Computed values

PBEsol, with the gap widened to HSE06's gives PtS2 (R-3m) (carriers: electrons) an electronic permittivity with the gap widened to HSE06's of 10.1 and a static permittivity with the gap widened to HSE06's of 10.8.
PBEsol, with the gap widened to HSE06's gives Hf1 N2 Sr1 (P4/nmm) an electronic permittivity with the gap widened to HSE06's of 5.7 and a static permittivity with the gap widened to HSE06's of 26.4.
PBEsol, with the gap widened to HSE06's predicts that Ca3 Sn1 Te4 (P4/mmm) has an electronic permittivity with the gap widened to HSE06's of 13.0 and a static permittivity with the gap widened to HSE06's of 321.9.
PBEsol, with the gap widened to HSE06's predicts that chalcopyrite AgAlS2 (I-42d) has an electronic permittivity with the gap widened to HSE06's of 5.1 and a static permittivity with the gap widened to HSE06's of 7.7.
PBEsol, with the gap widened to HSE06's gives Zn2Al2S5 (C2) (carriers: electrons) an electronic permittivity with the gap widened to HSE06's of 4.7 and a static permittivity with the gap widened to HSE06's of 7.7.
PBEsol, with the gap widened to HSE06's predicts that WS2 (P63/mmc) has an electronic permittivity with the gap widened to HSE06's of 10.8 and a static permittivity with the gap widened to HSE06's of 10.9.
PBEsol, with the gap widened to HSE06's gives Ga2 Mg2 Se3 Te2 (P-3m1) (carriers: holes) an electronic permittivity with the gap widened to HSE06's of 7.5 and a static permittivity with the gap widened to HSE06's of 14.4.
PBEsol, with the gap widened to HSE06's predicts that ordered Sr0.75Ca0.25O (Pm-3m) has an electronic permittivity with the gap widened to HSE06's of 3.4 and a static permittivity with the gap widened to HSE06's of 190.4.
PBEsol, with the gap widened to HSE06's predicts that hexagonal zinc(II) sulfide has an electronic permittivity with the gap widened to HSE06's of 5.2 and a static permittivity with the gap widened to HSE06's of 8.6.
PBEsol, with the gap widened to HSE06's predicts that Al1 As1 Cd1 Se1 (R3m) (carriers: electrons) has an electronic permittivity with the gap widened to HSE06's of 7.2 and a static permittivity with the gap widened to HSE06's of 9.8.
PBEsol, with the gap widened to HSE06's predicts that Cd1 Mg1 Te4 Zn2 (I-42m) (carriers: electrons) has an electronic permittivity with the gap widened to HSE06's of 7.0 and a static permittivity with the gap widened to HSE06's of 9.7.
PBEsol, with the gap widened to HSE06's predicts that MgCdGe2P4 (I-4) has an electronic permittivity with the gap widened to HSE06's of 9.2 and a static permittivity with the gap widened to HSE06's of 11.5.
PBEsol, with the gap widened to HSE06's predicts that barium trisulfide (BaS3) (P-421m) has an electronic permittivity with the gap widened to HSE06's of 5.3 and a static permittivity with the gap widened to HSE06's of 13.2.
PBEsol, with the gap widened to HSE06's predicts that CdBeSe2 (Pna21) has an electronic permittivity with the gap widened to HSE06's of 5.9 and a static permittivity with the gap widened to HSE06's of 9.1.
PBEsol, with the gap widened to HSE06's predicts that O3-NaScO2 (R-3m) has an electronic permittivity with the gap widened to HSE06's of 3.4 and a static permittivity with the gap widened to HSE06's of 16.2.
PBEsol, with the gap widened to HSE06's predicts that CsAuTe (Pmma) (carriers: electrons) has an electronic permittivity with the gap widened to HSE06's of 5.5 and a static permittivity with the gap widened to HSE06's of 9.1.
PBEsol, with the gap widened to HSE06's gives 2H-tin(IV) sulfide (P-3m1) an electronic permittivity with the gap widened to HSE06's of 6.7 and a static permittivity with the gap widened to HSE06's of 13.7.
PBEsol, with the gap widened to HSE06's predicts that Na1 Nb1 S2 (P63/mmc) has an electronic permittivity with the gap widened to HSE06's of 9.7 and a static permittivity with the gap widened to HSE06's of 11.3.
PBEsol, with the gap widened to HSE06's predicts that KMgP (P4/nmm) has an electronic permittivity with the gap widened to HSE06's of 5.4 and a static permittivity with the gap widened to HSE06's of 11.0.
PBEsol, with the gap widened to HSE06's gives RbSnP (P63mc) an electronic permittivity with the gap widened to HSE06's of 8.1 and a static permittivity with the gap widened to HSE06's of 11.1.
PBEsol, with the gap widened to HSE06's predicts that ordered ZnTe0.5Se0.5 (P-4m2) has an electronic permittivity with the gap widened to HSE06's of 6.9 and a static permittivity with the gap widened to HSE06's of 9.7.
PBEsol, with the gap widened to HSE06's predicts that Ag1 Ga2 Li1 Te4 (I-4) has an electronic permittivity with the gap widened to HSE06's of 7.7 and a static permittivity with the gap widened to HSE06's of 10.2.
PBEsol, with the gap widened to HSE06's gives LiErCl4 (P2/c) (remark: 4f levels left out) an electronic permittivity with the gap widened to HSE06's of 2.9 and a static permittivity with the gap widened to HSE06's of 9.2.
PBEsol, with the gap widened to HSE06's predicts that chalcopyrite copper aluminum telluride has an electronic permittivity with the gap widened to HSE06's of 8.0 and a static permittivity with the gap widened to HSE06's of 9.5.